1. intralayer Co interstitial in free-standing monolayer InSe: r²SCAN+rVV10 (remark: not checked against measurements) formation energy when neutral (from hcp Co) 1.85 eV
2. V_N defect in the interface region of Si3N4 on GaN(1-100), 0.5 Å from interface 2 on the GaN side, at a site with 3 Ga and 1 Si nearest neighbours: HISS (remark: one site in one model; shallow levels aren't counted; includes a wider rearrangement of the stack) stable charge with the Fermi level at the VBM of GaN 3 e, stable charge with the Fermi level at the CBM of GaN -1 e
3. non-crystalline In-Ga oxide of metal composition In:Ga = 1:2, O atom (bonded to 2 In and 1 Ga; 3.81 Å from the defect) at interstitial H (charge -1; as a hydroxyl; nearest metals Ga at 2.5 Å, In at 2.7 Å, Ga at 2.8 Å, Ga at 3.0 Å and In at 3.1 Å): DFT-r2SCAN (remark: not checked against measurements; a learned potential made the glass; metals trap two of the electrons, and in HSE06 such forms are almost never as stable as charge +1; without the cell's charged background, about 0.2 eV higher per unit of positive charge; with the core hole its sign may differ) initial-state O 1s binding-energy shift (relative to its element's mean in the defect-free film) -0.64 eV, initial-state O 1s binding-energy shift (relative to the same atom without the defect) -0.03 eV
4. GaP (F-43m) with Zn on 6.25% of the Ga sites (1.5×10²¹ cm⁻³), periodic array of neutral dopants, at the undoped r2SCAN lattice, no spin-orbit coupling: DFT-r2SCAN (remark: not checked against measurements) shift of the valence band edge on doping (aligned at the host's cores) 0.146 eV, spectral weight kept by the valence band edge 97 %, share of the valence band edge on Zn 3.5 %, shift of the conduction band edge on doping (aligned at the host's cores) 0.122 eV, spectral weight kept by the conduction band edge 99 %, share of the conduction band edge on Zn 2.1 %
5. C in Fd-3m, Tc on C's site, net spin 1 μB at charge 0 and 0 μB at charge -1: DFT-r2SCAN (remark: such values missed their lab check) emission width at 0 K (electron capture at charge 0) 0.13 eV, emission width at 0 K (hole capture at charge -1) 0.13 eV
6. amorphous Si3N4 with F and NH surface densities of 4.3 and 4.3 nm⁻², respectively, etch step (*N)3SiF + HF(g) + NH3(g) → (*N)2SiF2 + *NH + NH3(g) (HF breaking the Si-N back bond, with NH3 as the proton's relay), Si center, neighbors before reaction F (1.58 Å), N (1.73 Å), N (1.77 Å) and N (1.80 Å), scission of the 1.80 Å bond, 1.16 nm² cell: rev-vdW-DF2//r²SCAN+rVV10 (remark: not checked against measurements; one patch of a glass that a learned potential made; one site of one small amorphous model; the surface is metastable, as it has a lower form) co-adsorption energy of both molecules before reaction (negative if bound) -1.35 eV
7. non-crystalline In-Zn oxide of metal composition In:Zn = 5:1, In atom (bonded to 5 O at 2.07 to 2.28 Å) (the higher in coupling of 2 such), defect-free, melt-quenched sample 6: r²SCAN with semicore states (remark: such values missed their lab check, which had only other elements; a learned potential made the glass) quadrupole coupling C_Q of ¹¹⁵In -135 MHz
8. Mo(110) with one threefold-site O atom per two top-layer Mo atoms (2×1 periodicity), surface Mo atom (bonded to 2 O and 10 Mo, and to C of the adsorbate; 1.1 Å below the adsorbate-free surface's top heavy atom) beside the adsorbed product of the step InMe3 → InMe2* + Me*, coverage 0.89 × 10¹⁴ cm⁻²: r²SCAN ΔSCF on r²SCAN+rVV10 geometries (remark: its lab check passed, but had no case like this; the product may have lower forms) core-level Mo 3d5/2 binding energy (from the Fermi level, calibrated to one measured line) 228.36 eV, core-level Mo 3d5/2 binding-energy shift (relative to the substrate's own line) 0.46 eV, initial-state part of the Mo 3d5/2 shift (relative to the substrate's own line) 0.57 eV, final-state (screening) part of the Mo 3d5/2 shift (relative to the substrate's own line) -0.11 eV
9. Si substituting for Co at the coincidence interface of B20 CoSi(001) with Ti(0001), one antisite atom per 1.15 nm², matched at 6:15 surface cells, rotated by 0°, Ti strained by 3.4% and -0.5%: RPBE (remark: the same calculation in r2SCAN missed its lab check; an idealized interface, with no sites tried inside the Ti; the partner has distorted; a lower, rearranged form isn't counted; the interface was relaxed in a higher electronic state; the conductor would break within itself first) Rice-Wang change in the work of separation per antisite atom (negative if embrittling) (antisite atom on the Ti fracture surface) -1.04 eV
10. first transition state in the aqueous oxidation of the Ge-Ge bond of GeH2(OH)-GeH3 (a cluster model of germanium) by H2SO5, 3 further explicit waters, etchant at 1 mol/L, its parts already together, multistep oxidation; at this point: Ge-O forms: ωB97M-V/SMD//B3LYP-D4 Ge-Ge Wiberg bond order (bond to the leaving group) 0.98, intrinsic atomic orbital charge on the central Ge 0.66 e, intrinsic atomic orbital charge on the leaving Ge 0.31 e
11. dangling bond of Si3≡Si• type near the Si(001)/Al2O3 interface, 0.5 Å into the Si from interface 2, the lower (001) face of Si against Al2O3, total charge 0, reaction: among the atoms of Si-Cl + H2O, a step that breaks Si-Cl, Al-O and O-H and forms Si-O, Al-Cl and O-H: r²SCAN + harmonic transition-state theory (remark: one path at one site in one model; a more direct path may be much lower; only H's modes are counted, with one too many at the saddle; no tunnelling; not checked against measurements) kinetic isotope effect on the forward rate, hydrogen over deuterium (at 125 °C) 1.0, kinetic isotope effect on the forward rate, hydrogen over deuterium (at 400 °C) 1.0
12. Ni2Al3 in P-3m1, Y on Ni's site: PBEsol on r²SCAN geometries (remark: not checked against measurements) solution energy (against bulk Y and bulk Ni) 3.20 eV
13. aluminium (Al) in Fm-3m, Cu on one Al site paired with F displaced from the center of a second, vacant Al site, separated by 2.40 Å, their lattice sites by 2.82 Å, no host atom adjacent to both, 2 Al around F, 108-site supercell: RPBE on rescaled r²SCAN geometries (remark: the same calculation in r2SCAN missed its lab check on indium's pairs in Cu and Ag; may include binding to the vacancy beside F; may not be converged with the k-mesh) binding energy (positive if they attract) 0.080 eV
14. amorphous InGaZnO4 with a surface OH density of 6.9 nm⁻², loss peak (mostly the antisymmetric C-H stretch of CH3 bonded to C) in the infrared difference spectrum (after less before, reacting groups only, field normal to the surface, 20 cm-1 line width) of the step O-H* + O-ZnEt* → (O)2Zn* + C2H6 (earlier: ZnEt2 binds at O-H and loses Et as C2H6), lateral cell size 1.2 nm²: r²SCAN+rVV10 (remark: not checked against measurements; one small patch, and a learned potential made the glass; the product may have lower forms) infrared intensity lost (per cell, as that of one line of the same height) 35 km/mol
15. columbium carbide (NbC) in Fm-3m, under (110)[1-10] shear, all other stress components relaxed: DFT-PBEsol true shear stress (at 1.4% shear strain) 4.14 GPa, true shear stress (at 3.5% shear strain) 10.2 GPa, true shear stress (at 7% shear strain) 19.6 GPa
16. O3/F-terminated TiN(111), the F filling every site of the would-be next N layer, coverage 1.08 per nm², reacted: split into O2 (on Ti) and O (on Ti), 1 O-O bond opened: rev-vdW-DF2 (remark: not checked against measurements; an idealized termination; other products may be lower) reactive adsorption energy from the gas (negative if exothermic) -6.44 eV
17. wurtzite aluminium nitride in P63mc, W-on-Al substitution (WAl), charge 0, spin 3/2, about Cs symmetry, nucleus: N with 3 Al at 1.86 to 1.88 Å and 1 W at 2.18 Å, 2.18 Å from the atom with the most spin: DFT-HSE06 (remark: the ground state is unsure) principal ¹⁴N hyperfine value (smallest in size) 7.01 MHz, principal ¹⁴N hyperfine value (middle in size) 7.29 MHz, principal ¹⁴N hyperfine value (largest in size) 8.75 MHz, core-polarization part of the isotropic ¹⁴N hyperfine coupling -1.45 MHz
18. cubic Y2O3 in Ia-3, Ca on Y's site next to Ge on Y's site, charge +1, spin 1/2, on the Y site with 6 O at a mean 2.28 Å and the Y site with 6 O at a mean 2.28 Å, about C1 symmetry, nucleus: O with 2 Y at 2.23 to 2.29 Å and 1 Ca at 2.38 Å, with the most spin: r²SCAN on HSE06 geometries (remark: in a test radical the isotropic part was over 25% off the all-electron value) isotropic ¹⁷O hyperfine coupling a -87.9 MHz, axial ¹⁷O hyperfine coupling b (A∥ = a + 2b) -116 MHz
19. monoclinic gallium sesquioxide, Pb-on-Ga substitution (PbGa), charge 0, spin 1/2, on the Ga site with 6 O at a mean 2.00 Å, about Cs symmetry, nucleus: O with 3 Ga at 1.86 to 2.07 Å and 1 Pb at 2.34 Å, 2.34 Å from the atom with the most spin, mean of 2 alike: DFT-HSE06 (remark: this charge is never the stable one) principal ¹⁷O hyperfine value (smallest in size) -41.2 MHz, principal ¹⁷O hyperfine value (middle in size) -41.3 MHz, principal ¹⁷O hyperfine value (largest in size) -75.4 MHz, core-polarization part of the isotropic ¹⁷O hyperfine coupling 8.87 MHz
20. freestanding Hf0.5Zr0.5O2 membrane with (001) faces and 6 cation layers, derived from the antipolar orthorhombic Pbca polymorph, indexed using lattice parameters 10.0, 5.2 and 5.1 Å, Hf planes alternating with Zr planes, 2 exchange(s) of type O → 2 F per 53 Å² on each of the two surfaces: r²SCAN+rVV10 (remark: not checked against measurements) surface stress along the cell's 5.24 Å edge (positive if tensile) -0.22 N/m, surface stress perpendicular to the cell's 5.24 Å edge (positive if tensile) 0.75 N/m, magnitude of the shear surface stress along the cell's 5.24 Å edge 0.01 N/m
21. interstitial oxygen near the interface between amorphous HfO2 and the underlying amorphous InGa3Zn2O8, 6.3 Å into the amorphous InGa3Zn2O8 from interface 1, bonded to 1 Ga + 1 O at charge +1, bonded to 1 Ga + 1 In + 2 Zn at charge -2: DFT-HSE06 (remark: one site in one model; this method missed its lab check) transition level above valence band of amorphous InGa3Zn2O8 (+1/0) 1.28 eV, transition level below conduction band of amorphous InGa3Zn2O8 (+1/0) 1.58 eV, transition level above valence band of amorphous HfO2 (+1/0) 0.91 eV, transition level below conduction band of amorphous HfO2 (+1/0) 4.65 eV
22. reaction Al(CH3CH(CH2)CH3)(acac)* → Al(acac)* + CH3CH(CH2)CH3* on Al/Cu-terminated η2-CuAl(001) (axes b < c < a), acac: acetylacetonate: r²SCAN+rVV10//rev-vdW-DF2 (remark: this method puts whole depositions too far uphill) reaction energy (each species adsorbed separately) 0.72 eV
23. amorphous In-Ga-Zn-O (In:Ga:Zn = 1:2:1), In atom (bonded to 6 O; to 7 O without the defect; 2.34 Å from the defect) at an O vacancy holding one H (charge +1; as H on metal; the missing O was bonded to 1 In and 2 Ga; nearest metals Ga at 1.8 Å, In at 2.3 Å, Zn at 2.8 Å, Zn at 2.8 Å and Zn at 3.1 Å): HSE06 on r²SCAN geometries (remark: such values missed their lab check, which had only other elements; a learned potential made the glass; the sign means little, as η is near 1) quadrupole coupling C_Q of ¹¹⁵In -130 MHz
24. Ge(110) with a monolayer of H (one on each outermost Ge atom), etch step (*Ge)(*GeH)2GeH + NF2(g) → (*Ge)(*GeH)2Ge• + NHF2(g) (NF2• taking H), periodic slab with a lateral area of 1.36 nm²: transition-state theory on r²SCAN+rVV10 (remark: this method missed its lab check on barriers; semilocal DFT tends to lower or remove radicals' barriers) log10 of the rate of crossing the barrier in s⁻¹ (from the gas at 1 Torr, per free site, 25 °C) 0.8, log10 of the rate of crossing the barrier in s⁻¹ (from the gas at 1 Torr, per free site, 250 °C) 1.6, log10 of the rate of crossing the barrier in s⁻¹ (from the gas at 1 Torr, per free site, 600 °C) 2.2, log10 of the rate constant of crossing the barrier in s⁻¹ (from the adsorbed state, 25 °C) 9.0